Computed values

We ran HSE06 hybrid DFT on H$_{\mathrm{i}}^{0}$ in Sn$_2$Si$_3$ (Cm) (supercell size: 30 atoms, chemical potential limit: Si-rich) (remark: doubtful: it includes the strain energy of another functional's geometry) and found that its formation energy E$_f$ is 1.4 eV.
When a neutral Zr vacancy in ZrTiPd (P4/mmm) (54-atom cell, from the pure elements) is calculated with r²SCAN+SOC, the formation energy E$_f$ is 3.3 eV.
We ran r2SCAN meta-GGA on V$_{\mathrm{Sc}}^{0}$ in BiWSc$_2$O$_8$ (Cmmm) (24-atom supercell, referenced to the pure elements) and found that its formation energy E$_f$ is 13.3 eV.
When Sb$_{\mathrm{Al}}^{0}$ (next to 2 P and 2 Sb) in Al$_5$PSb$_4$ (Imm2) (70-atom supercell, referenced to the pure elements) is calculated with PET-MAD-S 1.6 (machine-learned potential), the formation energy E$_f$ is 1.5 eV.
When V$_{\mathrm{Cu}}^{0}$ (site 3 of 3) in Al$_2$Cu$_2$NbTa (Amm2) (36-atom supercell, referenced to the pure elements) is calculated with HSE06 hybrid DFT (remark: doubtful: it includes the strain energy of another functional's geometry), the formation energy E$_f$ is 1.8 eV.
We ran r²SCAN+rVV10 on V$_{\mathrm{Sc}}^{0}$ (next to 1 Al, 7 Mg and 6 Sc) in AlSc$_6$Mg$_5$ (Cmmm) (36-atom supercell, referenced to the pure elements) (remark: doubtful: it includes the strain energy of another functional's geometry) and found that its formation energy E$_f$ is 1.7 eV.
When V$_{\mathrm{Pd}}^{0}$ in PdIr$_2$Zr (P4/mmm) (32-atom supercell, referenced to the pure elements) is calculated with r²SCAN-L (remark: doubtful: it includes the strain energy of another functional's geometry), the formation energy E$_f$ is 2.2 eV.
When V$_{\mathrm{Ga}}^{0}$ (next to 2 Ga) in Ga$_3$PdSr$_3$ (P$\bar{1}$) (28-atom supercell, referenced to the pure elements) is calculated with r²SCAN+SOC (remark: doubtful: it includes the strain energy of another functional's geometry), the formation energy E$_f$ is 1.1 eV.
When O$_{\mathrm{i}}^{0}$ in Al$_3$In$_3$Y$_2$N$_8$ (P$\bar{4}$) (32-atom supercell, referenced to the pure elements) is calculated with SCAN (remark: doubtful: it includes the strain energy of another functional's geometry), the formation energy E$_f$ is -0.4 eV.
We ran HSE06 hybrid DFT on a neutral Pd-on-Ag antisite in SrPdAg4 (F-43m) (24-atom cell, from the pure elements) (remark: doubtful: it includes the strain energy of another functional's geometry) and found that its formation energy E$_f$ is -0.6 eV.
When Vac$_{\mathrm{V}}^{0}$ (6-fold site) in V$_3$C$_2$Si (P6$_3$/mmc) (48-atom supercell, referenced to the pure elements) is calculated with DFT (PBEsol), the formation energy E$_f$ is 4.9 eV.
We ran MACE-MPA-0 (machine-learned potential) on V$_{\mathrm{Te}}^{0}$ (site 3 of 3) in In$_8$Te$_3$Se$_4$S (P3m1) (48-atom supercell, referenced to the pure elements) (remark: doubtful: it includes the strain energy of another functional's geometry) and found that its formation energy E$_f$ is 1.2 eV.